| Compound | Symmetry | Functional | Computed band-gap energy [eV] |
|---|---|---|---|
| ZrNi2Ge2 | I4/mmm | PBEsol+DMFT | 0.0 |
| tetragonal Pt2NiGa | No. 139 | HSE03 | 0.0 |